compound  symmetry  case  functional  result  observed
InP (dopant: Cd, dopant density: 1.2×10¹⁵/cm³, applied strain: +0.4%)  -  -  VASP (r2SCAN)  binding energy 44.6 meV; root-mean-square radius √⟨r²⟩ 2.35 nm; freeze-out temperature 82.0 K  -
HgPt₂Pd₄Mg₅  P4mm  -  DFT-r2SCAN  volume 15.9 Å3/atom  -
ReAl12  Im-3  -  DFT-r2SCAN  density 4.05 g/cm^3; formation energy with respect to competing phases -23 meV atom⁻¹; atomisation energy per atom 4.03 eV per atom; N(E_F) 0.19 per eV per atom  density 3.97 g/cm³ (X-ray)
CsRu2S2  I4/mmm  (001) surface  DFT-PBE  E_vac − E_F 1.69 eV  -